r²SCAN+D3(BJ) predicts that a freestanding sheet of scandium selenide Sc2Se3 (two layers, turned 180°, Se over a deeper Se) has an ionisation energy of 6.65 eV.
rev-vdW-DF2 predicts that a sheet of GaSe has an ionisation energy of 6.04 eV.
r²SCAN+D3(BJ) gives a freestanding sheet of magnesium gallium sulfide Mg2Ga2S5 (two layers, parallel, S over Ga) an ionisation energy of 5.74 eV.
r²SCAN+D3(BJ) predicts that a sheet of CaMgSbI (two layers, parallel, I over Ca) has an ionisation energy of 5.44 eV.
TASK gives a freestanding sheet of PbAt2 (two layers, parallel, At over a deeper At) an ionisation energy of 6.11 eV.
LDA predicts that a freestanding sheet of In2SeS (two layers, parallel, S over Se) (remark: doubtful) has an ionisation energy of 5.91 eV.
r²SCAN+rVV10 gives a sheet of NbS2H (two layers, turned 180°, S over S) an ionisation energy of 6.64 eV.
LDA predicts that a freestanding sheet of VSe2H (two layers, turned 180°, Se over Se) has an ionisation energy of 5.87 eV.
r2SCAN predicts that a freestanding sheet of SiP (two layers, turned 180°, P over Si) has an ionisation energy of 5.76 eV.
HSE06+D3 gives a freestanding sheet of calcium indium sulfide Ca2In2S5 (two layers, parallel, S over a deeper S) an ionisation energy of 6.24 eV.
N12-SX gives a sheet of BSe (two layers, turned 180°, Se over Se) an ionisation energy of 5.96 eV.
r²SCAN+rVV10 predicts that a freestanding sheet of Te2As2S (two layers, parallel, Te over Te) has an ionisation energy of 4.87 eV.
PBEsol+D3(BJ) predicts that a freestanding sheet of Ga2TeSe (two layers, turned 180°, Se over Te) (remark: doubtful) has an ionisation energy of 4.68 eV.
r²SCAN+rVV10 predicts that a sheet of Te2Se (two layers, turned 180°, Te over Te) (remark: doubtful) has an ionisation energy of 5.82 eV.
HSE12s predicts that a freestanding sheet of Sb2S2Te (two layers, parallel, S over Sb) has an ionisation energy of 6.19 eV.
r²SCAN+rVV10 predicts that a freestanding sheet of SnAt2 (two layers, parallel, At over Sn) has an ionisation energy of 5.47 eV.
rev-vdW-DF2 predicts that a freestanding sheet of lead bismuth sulfide Pb2Bi2S5 (two layers, parallel, S over Bi) has an ionisation energy of 6.29 eV.
MS0 gives a freestanding sheet of Po2Bi2S an ionisation energy of 4.90 eV.
HSE06+D3 gives a freestanding sheet of MgSnSi2O6 (two layers, parallel, Sn over Si) (remark: doubtful) an ionisation energy of 4.22 eV.
r²SCAN+D4 gives a freestanding sheet of SiS2 (two layers, turned 180°, S over S) an ionisation energy of 6.71 eV.
rVV10 predicts that a freestanding sheet of LuOBr (two layers, parallel, Br over O) has an ionisation energy of 7.15 eV.
TM gives a freestanding sheet of Po3Bi2 an ionisation energy of 4.88 eV.
rev-vdW-DF2 predicts that a freestanding sheet of GaTeSiAs (two layers, turned 180°, Te over As) (remark: doubtful) has an ionisation energy of 5.49 eV.
PBEsol+D3 predicts that a sheet of SnHgSe2 (two layers, parallel, Se over Se) (remark: doubtful) has an ionisation energy of 4.36 eV.